formula; system; functional; minimum Ti-Pt distance between adsorbate Ti and surface Pt [angstrom]
Ti(OiPr)4 adsorbed on bare Pt(111); associative (non-dissociative) adsorption at 0.60 nm⁻²; vdW-DF2; 2.96